DFT results

Task: estimate the r²SCAN ΔSCF on HSE06+D3(BJ) geometries result for a Hf atom (bonded to 6 O at 1.96 to 2.23 Å; 4.9 Å from the defect's centre; 2.9 Å into the amorphous HfO2 from the interface) at interstitial H (charge +1; 1.7 Å into the amorphous HfO2 from the interface) in a stack of amorphous HfO2 on monolayer WSe2 (remark: atoms' shifts narrowly missed their lab check; one small model of the interface; includes a wider rearrangement of the stack; the frozen core made Hf's shifts 21% too large in test molecules).
Answer: Hf 4f core-electron binding energy shift (ΔCEBE), zeroed at the interior average of the amorphous HfO2 film without the defect 0.21 eV

Q: What does r²SCAN with HSE06 band edges give for Fe on Al's site in YAG (Y3Al5O12) (space group Ia-3d) (on the 24d site with 4 O neighbours at a mean 1.77 Å) (remark: less sure for a partly filled d or f shell; a charge may not be stable; the carriers may be the host's own; the host's gap may be too narrow; this method missed its lab check)?
A: The E(-1/-2) - E_VBM is 5.97 eV and the E_CBM - E(-1/-2) is 0.28 eV.

Task: estimate the DFT (r2SCAN) result for nitrogen trapped by the ruthenium vacancy in tetragonal ruthenia (RuO2) (space group #136) (N neighboring 1 O, after a single O hop from its own site to one normally held by Ru) (remark: run without spin, though r2SCAN would give the crystal moments).
Answer: partial charge on nitrogen from Bader analysis 0.08 e and volume of the N atom's Bader basin 8.4 Å^3

Q: What does r²SCAN with a full core hole give for an O atom (neighbours Zn at 2.07 Å (which has 5 O), In at 2.08 Å (5 O), In at 2.10 Å (6 O), In at 2.20 Å (6 O)) in amorphous In-Zn mixed oxide with a molar In-to-Zn ratio of 5:1 (no defects, quench #1, broadening = 1 eV, energy calibrated to expt. ZnO peak) (remark: not checked against measurements; a learned potential made the glass)?
A: The oxygen K-edge photoabsorption cross section at peak 1 of 2 is 0.91 Mb and the O K-edge XAS peak cross-section (peak 2 of 2) is 0.73 Mb.